Crystal & Space group & System & Functional & Remark & Result \\
\hline
amorphous Al2O3 with 7.2 OH per nm² & - & surface O atom (bonded to 3 Al; 3.0 Å below the adsorbate-free surface's top heavy atom) beside reacted HBr (split into Br (with no bond to the surface) and H (on O)), coverage 0.90 per nm² & PBEsol ΔSCF on r²SCAN+rVV10 geometries & its lab check passed, but had no case like this; one small patch, and a learned potential made the glass; the surface is metastable, as it has a lower form; other products may be lower & O 1s core-level binding energy (CLBE, from the surface's pre-adsorption vacuum level, aligned to one measured peak) 535.74 eV; O 1s binding energy shift relative to the substrate peak -0.30 eV \\
Σ29 (730)[001] coincidence site lattice symmetric tilt boundary in fcc iridium & - & - & RPBE & the same calculation in r2SCAN missed its lab check & grain boundary energy 1.698 J m⁻² \\
gaseous ReO & - & name: rhenium monoxide & binary-encounter-Bethe (BEB) theory on Hartree-Fock orbitals with an ωB97M-V threshold & not checked against measurements; Hartree-Fock's electronic state may differ from DFT's; a ground state's spin is unsure; lacks the spin-orbit correction & Maxwell-averaged electron ionisation rate coefficient ⟨σv⟩ at T$_{e}$ = 2 eV 3.7e-16 m³/s; Maxwell-averaged electron ionisation rate coefficient ⟨σv⟩ at T$_{e}$ = 3 eV 2.3e-15 m³/s; Maxwell-averaged electron ionisation rate coefficient ⟨σv⟩ at T$_{e}$ = 5 eV 1.2e-14 m³/s; Maxwell-averaged electron ionisation rate coefficient ⟨σv⟩ at T$_{e}$ = 10 eV 5.2e-14 m³/s \\
additional H atom in a-Cu$_{50}$Zr$_{50}$ & - & one simulation box, in the deepest energy well, surrounded by Zr at 2.03, 2.06, 2.08 and 2.09 Å & DFT-r2SCAN & a learned potential made the glass & lowest of the three H vibrational frequencies with host atoms fixed 1062 1/cm; H local vibrational mode (LVM) frequency (middle of three, fixed host) 1108 1/cm; vibrational frequency ν$_{max}$ of H (highest of 3 modes, fixed host) 1261 1/cm \\
low-density a-InGaZnO$_{4}$ model with ρ = 5.24 g·cm⁻³ & - & Ga atom (bonded to 4 O; 2.42 Å from the defect) at interstitial H (charge +1; as a hydroxyl; nearest metals Ga at 2.4 Å, Ga at 2.5 Å, Ga at 2.5 Å, Ga at 2.6 Å and Zn at 2.8 Å) & DFT-r2SCAN & not checked against measurements; a learned potential made the glass; without the cell's charged background, about 0.2 eV higher per unit of positive charge; with the core hole its sign may differ & Ga 1s BE shift (initial state only) vs. mean Ga BE of the defect-free film 0.01 eV; initial-state Ga 1s core-level shift (CLS) from the same atom's binding energy in the pristine structure 0.25 eV \\
amorphous oxide with a metal composition of In:Ga:Zn = 1:1:4 & - & O atom (bonded to 1 In and 3 Zn; 2.91 Å from the defect) at an O vacancy holding one H (charge -1; as H on metal; the missing O was bonded to 4 Zn; nearest metals Zn at 1.5 Å, Zn at 1.7 Å, In at 2.1 Å, Zn at 2.7 Å and Zn at 3.3 Å) & DFT-r2SCAN & such values missed their lab check; a learned potential made the glass; it may ionize in a larger cell; metals trap two of the electrons, and in HSE06 such forms are almost never as stable as charge +1; the sign means little, as η is near 1 & ¹⁷O quadrupole coupling constant (C_Q) 2.82 MHz; EFG tensor asymmetry 0.99 \\
N-MoF$_{5}$* on amorphous Si$_{3}$N$_{4}$ (4.3 NH$_{2}$ nm⁻², 4.3 NH nm⁻²) formed from MoF$_{6}$ and N-H* by HF elimination & - & H2 adsorbed, 1.16 nm² surface unit cell & r²SCAN+rVV10 & one patch of a glass that a learned potential made; the precursor's own reaction is doubtful; the slab has a lower form & μ$_{cell}$(after adsorption) − μ$_{cell}$(before adsorption), positive for the positive end outward 0.00 e Å; ZPE correction to the adsorption energy 0.05 eV; molar entropy of adsorption (harmonic) at 250 °C and 1 bar -69 J/(mol K) \\
(OH + H)/Si(100)-(2×1) (one pair per dimer, all OH on one side of the row) & - & Cl atom (in BCl2; bonded to B; one of 2 alike) of reacted BCl3 (split into BCl2HO (with OH from the slab, with no bond to the surface) and Cl (on Si)), coverage = 0.85/nm2 & r²SCAN ΔSCF on r²SCAN+rVV10 geometries & its lab check passed, but had no case like this; other products may be lower & Cl 2p3/2 core-level binding energy (CLBE, from the surface's pre-adsorption vacuum level, aligned to one measured peak) 204.55 eV \\
bare Ru(0001) & - & reaction [C2H5O]* + Hf(OtBu)4 → OtBu* + [C2H5O]Hf(OtBu)3 (Hf(OtBu)4 = tetrakis(tert-butoxo)hafnium) at a full inhibitor layer of ethanol (bound by EtOH → C2H5O* + ½ H2; 5.7 per nm²), 1.57 nm² cell, gas at 10 Pa & transition-state theory on rev-vdW-DF2//r²SCAN+rVV10 & not checked against measurements; from a constrained structure, not a true saddle; with estimated vibrations & log10[k(250 °C)/s⁻¹] for the adsorbed precursor state reacting -28.7 \\
gaseous VF & - & name: vanadium monofluoride & binary-encounter-Bethe (BEB) theory on Hartree-Fock orbitals with an ωB97M-V threshold & not checked against measurements; Hartree-Fock's electronic state may differ from DFT's & total EI cross section (8 eV) 0.148 Å²; total EI cross section (10 eV) 0.615 Å²; total EI cross section (12 eV) 0.997 Å²; total EI cross section (15 eV) 1.53 Å²; total EI cross section (20 eV) 2.49 Å²; total EI cross section (30 eV) 3.68 Å² \\
amorphous Ga-Zn-O with Ga:Zn = 2:1 & - & Ga atom (neighbours O at 1.83, 1.86 and 1.88 Å; nearest metal Ga at 3.12 Å; 1.86 Å from the defect) with the most spin in its sphere at an O vacancy (charge +1; the missing O was bonded to 3 Ga; nearest metals Ga at 1.9 Å, Ga at 2.1 Å, Ga at 2.4 Å, Ga at 2.8 Å and Zn at 3.1 Å) & HSE06 on r²SCAN geometries & a learned potential made the glass; this form is never the stable one in HSE06 & integrated s spin density within the atom's PAW sphere 0.097 electrons; l = 1 projected spin population in the atom's PAW augmentation sphere 0.097 electrons; d spin density integrated over the atom's PAW sphere 0.012 electrons \\
the (50-51) twin boundary in WC-type MoP & - & - & DFT-r2SCAN & a lower structure may exist; may depend on the cell's size & radius of the largest sphere that contains no nucleus 2.09 Å \\
clean (110) facet of W & - & reaction C7H5O* + H2 → benzaldehyde + H* at a full inhibitor layer of benzaldehyde (bound by benzaldehyde → C7H5O* + ½ H2; 2.0 per nm²), at a gas pressure of 10 Pa, in a 1.48 nm² simulation cell & transition-state theory on rev-vdW-DF2//r²SCAN+rVV10 & r2SCAN+rVV10 missed its lab check on layers' densities and losses; a lower path may exist; the loss may only thin the layer; with estimated vibrations & log10 of the site-normalised net rate (s⁻¹) at 150 °C, parallel reactions not considered -37.2; log10 of the site-normalised net rate (s⁻¹) at 250 °C, parallel reactions not considered -26.2; log10 of the site-normalised net rate (s⁻¹) at 350 °C, parallel reactions not considered -19.3; log10 of the site-normalised net rate (s⁻¹) at 450 °C, parallel reactions not considered -15.3 \\
polar orthorhombic (Pca21) HfO2 with Si on 6.25% of the cation sites & - & (001) film at -2% biaxial strain, one quasi-random Hf30Si2O64 cell, uniform polarization reversal through the tetragonal structure & r²SCAN+rVV10 & this method missed its lab check; the tetragonal structure is distorted; real films switch at far lower fields & E$_{c}$,int from the path's maximum slope, forward direction 17.9 MV/cm; ideal coercive field from the steepest point of the switching energy profile, backward 17.3 MV/cm \\
reaction Ti(CH3)2(Cp)* → Ti(CH3)2* + (Cp)* on Si-terminated C54-TiSi2(111) & - & - & harmonic transition-state theory on rev-vdW-DF2 & this method missed its lab check on barriers; the path may rise further; only an estimate, as no saddle converged & log10 of the forward rate constant in s⁻¹ at 200 °C 0.8; log10 of the forward rate constant in s⁻¹ at 300 °C 2.8; log10 of the forward rate constant in s⁻¹ at 400 °C 4.3 \\
*Ti(NH$_{3}$)Cl$_{4}$ → *Ti(NH$_{2}$)Cl$_{4}$ + *H on the N/Ti-terminated TiN(100) facet & - & - & harmonic transition-state theory on r²SCAN+rVV10//rev-vdW-DF2 & the same calculation in rev-vdW-DF2 missed its lab check on barriers; a much lower path may exist & log10 of the forward rate constant in s⁻¹ at 200 °C -5.4; log10 of the forward rate constant in s⁻¹ at 300 °C -2.4; log10 of the forward rate constant in s⁻¹ at 400 °C -0.2; base-10 logarithm of the per-site reverse rate constant in s⁻¹ at 300 °C and unit coverages 3.2 \\
regular network O atom close to the interface of amorphous HfO$_{2}$ on amorphous In$_{3}$GaZn$_{2}$O$_{8}$ & - & 4.0 Å into the amorphous In3GaZn2O8 from interface 1, total charge +1, reaction: O-H → H on another O, sought towards the channel's middle & HISS & one path at one site in one model; not checked against measurements & forward barrier height 0.28 eV \\
rhombohedral LaAlO3 & R-3c & N migration by the vacancy mechanism, path: the lowest for long-range travel, on O's site, paired with a vacancy of O, charge +1 & DFT-PBEsol & an unconfirmed saddle; not checked against measurements & migration energy 1.28 eV \\
uncovered monoclinic HfO$_{2}$($\bar{1}$11) & - & reaction Hf(NMe2)3* → Hf(NMe2)2* + NMe2* (further dissociation; following Hf(NMe2)4 → Hf(NMe2)3* + NMe2*; the grafted Hf is bonded to three O of the surface), surface cell area 1.31 nm² & r²SCAN+rVV10 & not checked against measurements & reaction energy ΔE 1.29 eV \\
polar orthorhombic (Pca21) ZrO2 with Ca on 3.12% of the cation sites and compensating vacancies on 1.56% of the O sites & - & stress-free, one quasi-random Zr31CaO63 cell, uniform polarization reversal through the tetragonal structure & DFT-PBEsol & not checked against measurements & polarization reversal barrier 30.8 meV per formula unit; end-point energy difference of the switching path (final minus initial) at fixed dopant arrangement 12.7 meV per formula unit; half of the polarisation reversal 2P_s along the c-axis 49.3 μC/cm² \\
initially bare anatase TiO2(101), after replacing 1.7 O per nm² by 2 F each & - & 1.16 nm² cell & rev-vdW-DF2//r²SCAN+rVV10 & - & E$_{vac}$(modified) − E$_{vac}$(unmodified), each relative to the potential deep in the slab 0.69 eV \\
gas-phase DI channel e⁻ + Al(SiH$_{3}$)Cl → 2e⁻ + Al(SiH$_{3}$)⁺ + Cl & - & - & ωB97M-V//ωB97X-D3(BJ) & not checked against measurements & thermochemical onset at 0 K 11.04 eV \\
amorphous In-Ga-Zn oxide (In:Ga:Zn = 1:1:2) & - & Ga atom (bonded to 4 O; 3.80 Å from the defect) at an O vacancy holding two H (charge +2; as one H on metal and a hydroxyl; the missing O was bonded to 1 In and 3 Zn; nearest metals Zn at 2.0 Å, Zn at 2.0 Å, In at 2.1 Å, Zn at 2.4 Å and Zn at 3.6 Å) & DFT-r2SCAN & such values missed their lab check; a learned potential made the glass & quadrupole interaction constant C_Q of the ⁷¹Ga nucleus -14.6 MHz; EFG tensor asymmetry 0.68 \\
amorphous SiCN:H with a hydrogen content of 21 at.% (simulation cell Si$_{46}$N$_{32}$C$_{26}$H$_{28}$) & - & one Ne atom, energetically preferred site in one glass model, centered 2.54 Å from the nearest atom of the unperturbed network, closest approach Ne–H at 2.55 Å & r²SCAN on r²SCAN+rVV10 geometries & not checked against measurements; the glass is a bond-switching model & incorporation energy E$_{inc}$ (free-gas reference, negative means bound) -0.06 eV \\